Computed values

one HF molecule on suspended single-layer hexagonal BN containing an 16-atom vacancy of four rings fused as in pyrene, with 10 edge atoms each passivated by a single H, the relaxed defect's two sides differ, and one is called the upper | r2SCAN+rVV10 (remark: r2SCAN+rVV10 missed its lab check on the few such cases measured; only a gas that has settled in a well meets a barrier) | energy at the translocation transition state relative to the isolated gas species and membrane: -0.206 eV
single O2 molecule on ideal (defect-free) free-standing 2D InSe monolayer | r2SCAN+rVV10 (remark: r2SCAN+rVV10 missed its lab check on the few such cases measured; the gas bonds to the opening on its way, and may stay there; the molecule can also react with the sheet) | energy at the translocation transition state relative to the isolated gas species and membrane: 2.77 eV | activation barrier Ea for the physisorbed species to penetrate the sheet: 2.86 eV
one HF molecule on free-standing graphene with a trivacancy | rev-vdW-DF2 on r2SCAN+rVV10 geometries (remark: r2SCAN+rVV10 missed its lab check on the few such cases measured; bonds of the sheet break open; one such state, which may not be the lowest) | ΔE for dissociative chemisorption from the free gas: -1.77 eV
one Ar atom on free-standing monolayer 1H-WS2 with a vacancy of one W and three of its S neighbours (cut from the upper face) | RPBE-D3(0) on r2SCAN+rVV10 geometries (remark: r2SCAN+rVV10 missed its lab check on the few such cases measured; the defect has reconstructed, with an atom moved to another site; partly strain, at r2SCAN+rVV10's lattice constant) | energy at the translocation transition state relative to the isolated gas species and membrane: 4.17 eV | penetration barrier from the upper-side physisorption minimum: 4.32 eV | ΔE‡ (in-pore well → highest point of the path through): 4.32 eV
one Ne atom on free-standing monolayer 1H-MoS2 with two neighbouring S vacancies in the upper face | RPBE-D3(0) on r2SCAN+rVV10 geometries (remark: r2SCAN+rVV10 missed its lab check on the few such cases measured; bonds of the sheet break open; new bonds form within the sheet; partly strain, at r2SCAN+rVV10's lattice constant) | energy at the translocation transition state relative to the isolated gas species and membrane: 7.50 eV | penetration barrier from the upper-side physisorption minimum: 7.55 eV
one H2O molecule on free-standing monolayer 1H-MoS2, one-ring hole (three Mo plus three S columns) | rev-vdW-DF2 on r2SCAN+rVV10 geometries (remark: r2SCAN+rVV10 missed its lab check on the few such cases measured; the empty sheet may be in a higher spin state; the gas bonds to the opening on its way, and may stay there; the molecule can also react with the sheet; partly strain, at r2SCAN+rVV10's lattice constant; only a gas that has settled in a well meets a barrier) | energy at the translocation transition state relative to the isolated gas species and membrane: -1.52 eV